Calculated properties

compound	case	theory	remark	result
aqueous oxidation of the Si-Si bond of SiH(OH)-SiH2 in the ring SiH(OH)(SiH2)5 (a cluster model of amorphous silicon) by peracetic acid	3 additional explicit water molecules, 1 M etchant, stepwise oxidation	ωB97M-V/C-PCM//B3LYP-D4	this method missed its lab check	free energy of the pre-reaction complex with respect to the isolated reactants at 25 °C 26.8 kJ/mol; G(adduct intermediate) − G(separated reactants) at 25 °C 79.1 kJ/mol; free energy of the second transition state (formation of the Si-O bond with cleavage of the Si-Si and O-O bonds) with respect to the isolated reactants at 25 °C 92.6 kJ/mol; G_rel of the product complex (25 °C, reference: infinitely separated reactants) -503.0 kJ/mol
the aqueous cleavage of the Si-O bond of Si(OH)3-OSO2OH (a cluster model of SiO2 in sulfuric acid) by water (helped by NH3)	3 further explicit waters, etchant at 1 mol/L, associative path	PBE0-D3(BJ)/SMD//B3LYP-D4	this method missed its lab check	free energy of the pre-reaction complex with respect to the isolated reactants at 25 °C -101.1 kJ/mol; free energy of the Si–O bond-forming transition state TS1 relative to the isolated reactants at 25 °C -64.9 kJ/mol; G(adduct intermediate) − G(separated reactants) at 25 °C -80.4 kJ/mol; relative free energy of TS2 at 25 °C (Si-O cleavage, separated reactants taken as zero) -64.7 kJ/mol; G_rel of the product complex (25 °C, reference: infinitely separated reactants) -107.3 kJ/mol
aqueous etching of the Si–O linkage of the cluster Si(OH)3-OC2H5, a model of deposited SiO2, by HF	explicit solvation by 3 further H2O, 1 mol dm⁻³ etchant, by an associative mechanism	ωB97M-V/SMD//B3LYP-D4	this method missed its lab check	free energy of the pre-reaction complex with respect to the isolated reactants at 25 °C 16.0 kJ/mol; free energy of the Si–F bond-forming transition state TS1 relative to the isolated reactants at 25 °C 65.4 kJ/mol; Gibbs free energy at 25 °C of adduct intermediate Int1 referenced to the infinitely separated reactants 50.3 kJ/mol; G(INT2, adduct) − G(separated reactants) at 25 °C 17.9 kJ/mol; Gibbs free energy of TS3 (Si-O bond cleavage) relative to the separated reactants at 25 °C 20.7 kJ/mol; G_rel of the product complex (25 °C, reference: infinitely separated reactants) -5.9 kJ/mol
the aqueous cleavage of the Si-O bond of SiF3-OAl(OH)2(H2O) (a cluster model of a silicate of Al) by acid hydrolysis with H3O⁺	3 further explicit waters, etchant at 1 mol/L, associative path	r2SCAN-D4/SMD//B3LYP-D4	this method missed its lab check; includes the metal's uptake of water; the metal may hold too few waters; forms with a further bridge, which can be much lower, were left out	free energy of the pre-reaction complex with respect to the isolated reactants at 25 °C -26.9 kJ/mol; Gibbs free energy of the first transition state (Si-O bond formation and H transfer) relative to the separated reactants at 25 °C -12.2 kJ/mol; Gibbs free energy at 25 °C of adduct intermediate Int1 referenced to the infinitely separated reactants -23.2 kJ/mol; ΔG(separated reactants → TS2) at 25 °C with 2 H transfers in TS2 -2.4 kJ/mol; G(INT2, adduct) − G(separated reactants) at 25 °C -10.9 kJ/mol; G_rel of the 3rd TS (Si–O bond scission with H transfer, T = 25 °C, zero at isolated reactants) 9.6 kJ/mol
Si-O bond-breaking reaction of water with the borosilicate glass model Si(OH)3-OB(OH)2 in aqueous solution (aided by NH3)	explicit solvation by 3 further H2O, 1 mol dm⁻³ etchant, by an associative mechanism	r2SCAN-D4/SMD//B3LYP-D4	this method missed its lab check	free energy of the pre-reaction complex with respect to the isolated reactants at 25 °C -3.0 kJ/mol; Gibbs free energy of the first transition state (Si-O bond formation and H transfer) relative to the separated reactants at 25 °C 40.6 kJ/mol; G(adduct intermediate) − G(separated reactants) at 25 °C 21.0 kJ/mol; relative free energy of TS2 at 25 °C (Si-O cleavage, separated reactants taken as zero) 44.7 kJ/mol; G_rel of the product complex (25 °C, reference: infinitely separated reactants) -0.1 kJ/mol
H3O⁺-assisted cleavage of the Si–N bond of Si(NHSiH3)2(NH2)-NH2 (a Si3N4 model cluster) by H3PO4 in water	3 additional explicit water molecules, 1 M preassociated etchant, associative pathway	ωB97M-V/SMD//B3LYP-D4	this method missed its lab check	free energy of the pre-reaction complex with respect to the isolated reactants at 25 °C -15.7 kJ/mol; free energy of the Si–O bond-forming transition state TS1 relative to the isolated reactants at 25 °C -14.4 kJ/mol; G(adduct intermediate) − G(separated reactants) at 25 °C -85.3 kJ/mol; relative free energy of TS2 at 25 °C (Si-N cleavage, separated reactants taken as zero) -60.6 kJ/mol; G_rel of the product complex (25 °C, reference: infinitely separated reactants) -111.6 kJ/mol
HF2⁻/NH4⁺ attack on the Si–N bond of Si(OSiH3)3–NHSiH3 (SiON cluster model) in water	3 additional explicit water molecules, 1 M preassociated etchant, associative pathway	LC-ωPBE-D3(BJ)/SMD//B3LYP-D4	this method missed its lab check	free energy of the pre-reaction complex with respect to the isolated reactants at 25 °C 29.8 kJ/mol; Gibbs free energy of the first transition state (Si-F bond formation and H transfer) relative to the separated reactants at 25 °C 53.4 kJ/mol; Gibbs free energy at 25 °C of adduct intermediate Int1 referenced to the infinitely separated reactants 33.8 kJ/mol; G(TS2) − G(separated reactants) for H transfer at 25 °C 49.2 kJ/mol; G(INT2, adduct) − G(separated reactants) at 25 °C 7.0 kJ/mol; Gibbs free energy of TS3 (Si-N bond cleavage) relative to the separated reactants at 25 °C 27.0 kJ/mol
attack by two HF(aq) on the SiN_x model cluster Si(NHSiH3)(NH2)2-NH2 with rupture of the Si–N bond	3 additional explicit water molecules, 1 M preassociated etchant, associative pathway	ωB97M-V/C-PCM//B3LYP-D4	this method missed its lab check	free energy of the pre-reaction complex with respect to the isolated reactants at 25 °C -7.6 kJ/mol; free energy of the Si–F bond-forming transition state TS1 relative to the isolated reactants at 25 °C 10.7 kJ/mol; Gibbs free energy at 25 °C of adduct intermediate Int1 referenced to the infinitely separated reactants -45.6 kJ/mol; G(INT2, adduct) − G(separated reactants) at 25 °C -45.5 kJ/mol; ΔG(separated reactants → TS2) at 25 °C with 2 H transfers in TS2 -34.7 kJ/mol; relative Gibbs energy of intermediate 3 (adduct, 25 °C, separated reactants = 0) -73.0 kJ/mol
Si-Si scission of SiH(NH2)2-SiH3 by HF, aqueous phase, Si-rich SiN_x cluster model	explicit solvation by 3 further H2O, 1 mol dm⁻³ etchant, by an associative mechanism	ωB97M-V/C-PCM//B3LYP-D4	this method missed its lab check	free energy of the pre-reaction complex with respect to the isolated reactants at 25 °C 14.2 kJ/mol; free energy of the Si–F bond-forming transition state TS1 relative to the isolated reactants at 25 °C 18.9 kJ/mol; Gibbs free energy at 25 °C of adduct intermediate Int1 referenced to the infinitely separated reactants -36.6 kJ/mol; G(INT2, adduct) − G(separated reactants) at 25 °C 14.9 kJ/mol; Gibbs free energy of TS3 (Si-O bond formation) relative to the separated reactants at 25 °C 19.4 kJ/mol; relative Gibbs energy of intermediate 3 (adduct, 25 °C, separated reactants = 0) -60.1 kJ/mol
oxidation of the Si-Si bond in the silicon cluster model SiH2(SiH3)-SiH3 by H2O2 in aqueous solution	1 further explicit water, etchant at 1 mol/L, multistep oxidation	ωB97M-V/C-PCM//B3LYP-D4	this method missed its lab check	free energy of the pre-reaction complex with respect to the isolated reactants at 25 °C 32.0 kJ/mol; free energy of the Si–O bond-forming transition state TS1 relative to the isolated reactants at 25 °C 149.4 kJ/mol; Gibbs energy of the uncleaved intermediate referenced to infinitely separated reactants at 25 °C 144.6 kJ/mol; free energy of the second transition state (formation of the Si-O bond with cleavage of the Si-Si and O-O bonds) with respect to the isolated reactants at 25 °C 147.1 kJ/mol; G_rel of the product complex (25 °C, reference: infinitely separated reactants) -464.9 kJ/mol
Si–As bond rupture of SiH2(OH)–AsH2, a Si:As cluster model, by water-solvated NH2O⁻	explicit solvation by 3 further H2O, 1 mol dm⁻³ etchant, by an associative mechanism	ωB97M-V/SMD//B3LYP-D4	this method missed its lab check	free energy of the pre-reaction complex with respect to the isolated reactants at 25 °C -18.6 kJ/mol; free energy of the Si–O bond-forming transition state TS1 relative to the isolated reactants at 25 °C 15.7 kJ/mol; Gibbs free energy at 25 °C of adduct intermediate Int1 referenced to the infinitely separated reactants -12.2 kJ/mol; relative Gibbs energy ΔG of INT2 (bond cleaved, incoming group bound to the central atom, 25 °C, separated reactants as zero) -31.7 kJ/mol; free energy of the third activated complex (H transfer) relative to the sum of the individual reactant free energies at 25 °C -18.5 kJ/mol; G_rel of the product complex (25 °C, reference: infinitely separated reactants) -77.1 kJ/mol
aqueous Sc-N scission with HF2⁻ as the etching species (Sc(OH)F(H2O)-NHSc(OH)2(H2O) cluster for ScN)	1 M etchant, 3 more waters treated explicitly, bond from the metal to the incoming group forms first	PBE0-D3(BJ)/SMD//B3LYP-D4	this method missed its lab check; includes the metal's uptake of water; the metal may hold too few waters; forms with a further bridge, which can be much lower, were left out	free energy of the pre-reaction complex with respect to the isolated reactants at 25 °C -67.1 kJ/mol; free energy of the Sc–F bond-forming transition state TS1 relative to the isolated reactants at 25 °C -32.6 kJ/mol; Gibbs free energy of the first intermediate (bond intact, new non-water ligand on the metal) relative to the separated reactants at 25 °C -94.9 kJ/mol; Gibbs energy at 25 °C of the second transition state, where the scandium–fluorine bond forms, referenced to infinitely separated reactants -58.2 kJ/mol; ΔG(IM2) relative to isolated reactants (bond unbroken, new metal-bound group other than H₂O, T = 25 °C) -121.0 kJ/mol; G_rel of the 3rd TS (Sc–N bond scission with H transfer, T = 25 °C, zero at isolated reactants) -70.9 kJ/mol
the aqueous oxidation of the Ge-H bond of Ge(GeH3)3-H (a cluster model of germanium) by H2O2 with HF	3 further explicit waters, etchant at 1 mol/L, its parts already together, one-step oxidation	ωB97M-V/C-PCM//B3LYP-D4	this method missed its lab check	free energy of the pre-reaction complex with respect to the isolated reactants at 25 °C 46.2 kJ/mol; G_rel of the product complex (25 °C, reference: infinitely separated reactants) -328.8 kJ/mol
oxidation of the Ge–Si bond in the SiGe cluster model GeH(OH)2-SiH3 by ClO⁻ in water	3 additional explicit water molecules, 1 M etchant, stepwise oxidation	r2SCAN-D4/SMD//B3LYP-D4	this method missed its lab check	free energy of the pre-reaction complex with respect to the isolated reactants at 25 °C 11.8 kJ/mol; free energy of the Si–O bond-forming transition state TS1 relative to the isolated reactants at 25 °C 27.8 kJ/mol; Gibbs energy of the uncleaved intermediate referenced to infinitely separated reactants at 25 °C 13.3 kJ/mol; Gibbs energy of the second transition state relative to the separated reactants (Ge-O forms, Ge-Si breaks and O-Cl breaks, 25 °C) 13.2 kJ/mol; G_rel of the product complex (25 °C, reference: infinitely separated reactants) -420.0 kJ/mol
aqueous-phase reaction of H2O with Si(SiH3)F2-SiH3 (Si cluster model) that breaks the Si-Si bond	no explicit water beyond the model, etchant concentration 1 mol·L⁻¹, direct mechanism, no adduct formed	ωB97M-V/C-PCM//B3LYP-D4	this method missed its lab check	free energy of the pre-reaction complex with respect to the isolated reactants at 25 °C 9.7 kJ/mol; free energy of the activated complex relative to the isolated reactants, Si-O bond forming as the Si-Si bond breaks with H transfer, 25 °C 141.4 kJ/mol; G_rel of the product complex (25 °C, reference: infinitely separated reactants) -107.3 kJ/mol
reaction in water in which H2O2, acting with the H3O⁺ cation, oxidizes the In–P bond of In(OH)2(H2O)-PH2 (a molecular model of InP)	microsolvated by 3 additional waters, 1 M etchant with its components preassociated, oxidation via a stepwise route	ωB97M-V/C-PCM//B3LYP-D4	this method missed its lab check; includes the metal's uptake of water; the metal may hold too few waters	free energy of the pre-reaction complex with respect to the isolated reactants at 25 °C -82.8 kJ/mol; Gibbs energy at 25 °C of the second transition state, where the indium–oxygen bond forms, referenced to infinitely separated reactants -384.7 kJ/mol; Gibbs energy of the third transition state relative to the separated reactants (In-O forms and In-P breaks, 25 °C) -374.1 kJ/mol